Computed values

triclinic KAuSe2O8 [P-1, #2]
functional: HSE06
threshold energy for strong absorption (10 per micrometer): 4.330 eV
optical reflectance for 589 nm light: 9.099 %
real refractive index (589 nm): 1.864
extinction coefficient at 589 nm: 0.000
real refractive index (193 nm): 2.332
extinction coefficient at 193 nm: 0.710

trigonal Zr3S2Se2Te2 [P-3m1, #164], (0001) plane strained biaxially by -1%
functional: LDA
density of electronic states g(E) within roughly 0.2 eV on either side of the Fermi level: 0.244 states/eV per atom

orthorhombic ZrSnO4 [Pmm2, #25]
functional: r²SCAN
E − E(I41md ordering): -11.82 meV atom⁻¹

tetragonal Ta4Co5P5 [I-4, #82], at p = 4 GPa
functional: HSE06
calculated VBM–CBM gap: 1.89 eV

tetragonal CuRuAl2 [P4/mmm, #123]
functional: PBEsol
density of electronic states g(E) within roughly 0.4 eV on either side of the Fermi level: 0.446 states/eV per atom

tetragonal CoPt4 [I4/mmm, #139], (001) plane strained biaxially by -1.6%
functional: PBEsol
net spin moment: 0.55 μ_B/atom

orthorhombic Ta3MoSi2 [Fmm2, #42]
functional: PBEsol
formation energy: -0.53 eV/atom

hexagonal HgTe [P6_3/mmc, #194]
functional: r²SCAN
remark: doubtful: it relaxed to a cell whose proportions differ from the given one's by over 8%
density of electronic states g(E) within roughly 0.2 eV on either side of the Fermi level: 0.385 states/eV per atom
mean Fermi speed: 1.915 10⁵ m/s